compound, space group, functional, remark, energy of mixing from ZrGeO4 and ZrHfO4 in the I41/a structure [meV/atom]
tetragonal Zr₂HfGeO₈, I-4, rSCAN, doubtful: it includes the strain energy of another functional's geometry, -12.32